We ran HSE06 ΔSCF on r²SCAN+rVV10 geometries on a surface O atom (bonded to 2 Al, and to Mo of the adsorbate; level with the adsorbate-free surface's top heavy atom) beside the adsorbed product of the step O-H* + MoOCl4 → O-MoOCl3* + HCl on hydroxylated α-Al2O3(0001) surface with 15.3 bridging OH groups per nm² (coverage = 0.73/nm2) (remark: its lab check passed, but had no case like this; the product may have lower forms) and found that its O 1s binding energy (referenced to the vacuum level of the adsorbate-free surface, calibrated to one measured line) is 534.67 eV and its O 1s core-level shift with respect to the substrate line is 0.51 eV.

We ran r²SCAN ΔSCF on r²SCAN+rVV10 geometries on a surface O atom (bonded to H and Si, and to Zr of the adsorbate; level with the adsorbate-free surface's top heavy atom) beside the adsorbed product of the step O-Zr(C5H5)(NMe2)2* + H → O-Zr(C5H5)(NMe2)* + HNMe2 (earlier: ZrCp(NMe2)3 binds at O-H and loses NMe2 as HNMe2) on silanol-terminated SiO2 (α-cristobalite, (101) face) with 4.9 single ≡Si–OH sites per nm² (coverage = 0.61/nm2) (remark: its lab check passed, but had no case like this; the product may have lower forms; less sure, as electrons probably drifted into a level that the hole pulls down) and found that its O 1s binding energy (referenced to the vacuum level of the adsorbate-free surface, calibrated to one measured line) is 539.19 eV, its O 1s core-level shift with respect to the substrate line is 1.22 eV and its ΔBE_final(O 1s) vs. substrate peak is -0.02 eV.